[DFT-r2SCAN] Ca6PdO8 in Fm-3m: wavenumber ν̃ of the most intense IR line = 344 cm-1, absolute infrared intensity of the most intense band = 4596 km/mol, combined IR intensity of all vibrational modes = 9014 km/mol, maximum polar LO phonon wavenumber = 576 cm-1
[r²SCAN+rVV10 and r²SCAN] BeCN2 in Cm: wavenumber ν̃ of the most intense IR line = 948 cm-1, absolute infrared intensity of the most intense band = 1662 km/mol, combined IR intensity of all vibrational modes = 4794 km/mol, maximum polar LO phonon wavenumber = 1748 cm-1
[DFT-r2SCAN] BaSnGeO5 in C2/c: wavenumber ν̃ of the most intense IR line = 697 cm-1, absolute infrared intensity of the most intense band = 783 km/mol, combined IR intensity of all vibrational modes = 5379 km/mol, maximum polar LO phonon wavenumber = 831 cm-1
[r²SCAN+rVV10 and HSE06] MnN4H8Cl2 in C2/m: wavenumber ν̃ of the most intense IR line = 3458 cm-1, absolute infrared intensity of the most intense band = 706 km/mol, combined IR intensity of all vibrational modes = 3719 km/mol, maximum polar LO phonon wavenumber = 3471 cm-1
[DFT-r2SCAN] Rb2Zn3O4 in C2/c: wavenumber ν̃ of the most intense IR line = 375 cm-1, absolute infrared intensity of the most intense band = 1043 km/mol, combined IR intensity of all vibrational modes = 3987 km/mol, maximum polar LO phonon wavenumber = 575 cm-1
[r²SCAN+rVV10 and r²SCAN] HgC4N3H5Cl2 in P21/m: wavenumber ν̃ of the most intense IR line = 3519 cm-1, absolute infrared intensity of the most intense band = 1239 km/mol, combined IR intensity of all vibrational modes = 4831 km/mol, maximum polar LO phonon wavenumber = 3533 cm-1
[r²SCAN+rVV10 and r²SCAN] GeP2Se6 in R3: wavenumber ν̃ of the most intense IR line = 424 cm-1, absolute infrared intensity of the most intense band = 795 km/mol, combined IR intensity of all vibrational modes = 2155 km/mol, maximum polar LO phonon wavenumber = 471 cm-1
[r²SCAN+rVV10 and r²SCAN] La5InTe8 in I-4: wavenumber ν̃ of the most intense IR line = 106 cm-1, absolute infrared intensity of the most intense band = 1068 km/mol, combined IR intensity of all vibrational modes = 3656 km/mol, maximum polar LO phonon wavenumber = 163 cm-1
[r²SCAN+rVV10 and r²SCAN] Mg3HgTe4 in P-43m: wavenumber ν̃ of the most intense IR line = 247 cm-1, absolute infrared intensity of the most intense band = 1404 km/mol, combined IR intensity of all vibrational modes = 1871 km/mol, maximum polar LO phonon wavenumber = 285 cm-1
[r²SCAN+rVV10 and r²SCAN] C10H24CdCl2N4S2 in P-1: wavenumber ν̃ of the most intense IR line = 2107 cm-1, absolute infrared intensity of the most intense band = 2419 km/mol, combined IR intensity of all vibrational modes = 10849 km/mol, maximum polar LO phonon wavenumber = 3368 cm-1
[r²SCAN and HSE06] CuMg2O3 in C2/m: wavenumber ν̃ of the most intense IR line = 476 cm-1, absolute infrared intensity of the most intense band = 1156 km/mol, combined IR intensity of all vibrational modes = 3577 km/mol, maximum polar LO phonon wavenumber = 728 cm-1
[r²SCAN+rVV10 and r²SCAN] NaDySe2 in R-3m: wavenumber ν̃ of the most intense IR line = 147 cm-1, absolute infrared intensity of the most intense band = 513 km/mol, combined IR intensity of all vibrational modes = 891 km/mol, maximum polar LO phonon wavenumber = 225 cm-1
[DFT-r2SCAN] Cu2CdSiSe2S2 in Fmm2: wavenumber ν̃ of the most intense IR line = 462 cm-1, absolute infrared intensity of the most intense band = 580 km/mol, combined IR intensity of all vibrational modes = 1978 km/mol, maximum polar LO phonon wavenumber = 489 cm-1
[r²SCAN and HSE06] Li3RuO4 in P2/c: wavenumber ν̃ of the most intense IR line = 518 cm-1, absolute infrared intensity of the most intense band = 794 km/mol, combined IR intensity of all vibrational modes = 6748 km/mol, maximum polar LO phonon wavenumber = 778 cm-1
[DFT-r2SCAN] BaAl(BO3)F2 in P-62c: wavenumber ν̃ of the most intense IR line = 1287 cm-1, absolute infrared intensity of the most intense band = 1381 km/mol, combined IR intensity of all vibrational modes = 4773 km/mol, maximum polar LO phonon wavenumber = 1383 cm-1
[r²SCAN+rVV10 and r²SCAN] SrSc2Te4 in Pnma: wavenumber ν̃ of the most intense IR line = 199 cm-1, absolute infrared intensity of the most intense band = 730 km/mol, combined IR intensity of all vibrational modes = 3069 km/mol, maximum polar LO phonon wavenumber = 258 cm-1
[r²SCAN+rVV10 and r²SCAN] InAsS4 in I-4: wavenumber ν̃ of the most intense IR line = 310 cm-1, absolute infrared intensity of the most intense band = 505 km/mol, combined IR intensity of all vibrational modes = 1549 km/mol, maximum polar LO phonon wavenumber = 427 cm-1
[r²SCAN+U] BaNiTeO6 in P312: wavenumber ν̃ of the most intense IR line = 517 cm-1, absolute infrared intensity of the most intense band = 2517 km/mol, combined IR intensity of all vibrational modes = 4620 km/mol, maximum polar LO phonon wavenumber = 705 cm-1
[r²SCAN+U and HSE06] FeInGaF6 in C2: wavenumber ν̃ of the most intense IR line = 370 cm-1, absolute infrared intensity of the most intense band = 379 km/mol, combined IR intensity of all vibrational modes = 2202 km/mol, maximum polar LO phonon wavenumber = 524 cm-1
[r²SCAN and HSE06] Ba2CuO2F2 in I4/mmm: wavenumber ν̃ of the most intense IR line = 529 cm-1, absolute infrared intensity of the most intense band = 948 km/mol, combined IR intensity of all vibrational modes = 3011 km/mol, maximum polar LO phonon wavenumber = 600 cm-1
[r²SCAN+rVV10 and r²SCAN] SrLa2Te4 in I-42d: wavenumber ν̃ of the most intense IR line = 115 cm-1, absolute infrared intensity of the most intense band = 444 km/mol, combined IR intensity of all vibrational modes = 1640 km/mol, maximum polar LO phonon wavenumber = 166 cm-1
[DFT-r2SCAN] kyanite-type Al2GeO5 in P-1: wavenumber ν̃ of the most intense IR line = 466 cm-1, absolute infrared intensity of the most intense band = 727 km/mol, combined IR intensity of all vibrational modes = 6012 km/mol, maximum polar LO phonon wavenumber = 936 cm-1
[DFT-r2SCAN] Ba2ZnGe2OS6 in P-421m: wavenumber ν̃ of the most intense IR line = 683 cm-1, absolute infrared intensity of the most intense band = 1066 km/mol, combined IR intensity of all vibrational modes = 4554 km/mol, maximum polar LO phonon wavenumber = 700 cm-1
[DFT-r2SCAN] Y2GaSbO7 in Imma: wavenumber ν̃ of the most intense IR line = 347 cm-1, absolute infrared intensity of the most intense band = 1514 km/mol, combined IR intensity of all vibrational modes = 8718 km/mol, maximum polar LO phonon wavenumber = 773 cm-1
[r²SCAN+rVV10 and r²SCAN] WTe2 in P-6m2: wavenumber ν̃ of the most intense IR line = 200 cm-1, absolute infrared intensity of the most intense band = 92.1 km/mol, combined IR intensity of all vibrational modes = 124 km/mol, maximum polar LO phonon wavenumber = 247 cm-1
[DFT-r2SCAN] HgTeO3 in P-1: wavenumber ν̃ of the most intense IR line = 609 cm-1, absolute infrared intensity of the most intense band = 522 km/mol, combined IR intensity of all vibrational modes = 3114 km/mol, maximum polar LO phonon wavenumber = 737 cm-1
[r²SCAN+rVV10 and r²SCAN] Ca4Sb2Te in I-42d: wavenumber ν̃ of the most intense IR line = 155 cm-1, absolute infrared intensity of the most intense band = 785 km/mol, combined IR intensity of all vibrational modes = 2193 km/mol, maximum polar LO phonon wavenumber = 216 cm-1
[r²SCAN+U and HSE06] Fe2TiO5 in Cmcm: wavenumber ν̃ of the most intense IR line = 464 cm-1, absolute infrared intensity of the most intense band = 3039 km/mol, combined IR intensity of all vibrational modes = 10801 km/mol, maximum polar LO phonon wavenumber = 848 cm-1
[DFT-r2SCAN] Cu2MgSiSeS3 in Cm: wavenumber ν̃ of the most intense IR line = 494 cm-1, absolute infrared intensity of the most intense band = 646 km/mol, combined IR intensity of all vibrational modes = 2452 km/mol, maximum polar LO phonon wavenumber = 527 cm-1
[DFT-r2SCAN] Mg2GeS4 in Pnma: wavenumber ν̃ of the most intense IR line = 293 cm-1, absolute infrared intensity of the most intense band = 354 km/mol, combined IR intensity of all vibrational modes = 2922 km/mol, maximum polar LO phonon wavenumber = 452 cm-1
[r²SCAN+U and HSE06] MnFe2Sb2(PO4)6 in R-3: wavenumber ν̃ of the most intense IR line = 1003 cm-1, absolute infrared intensity of the most intense band = 10338 km/mol, combined IR intensity of all vibrational modes = 32315 km/mol, maximum polar LO phonon wavenumber = 1292 cm-1
[r²SCAN+rVV10 and r²SCAN] AgGaSnS4 in I-4: wavenumber ν̃ of the most intense IR line = 324 cm-1, absolute infrared intensity of the most intense band = 865 km/mol, combined IR intensity of all vibrational modes = 1877 km/mol, maximum polar LO phonon wavenumber = 380 cm-1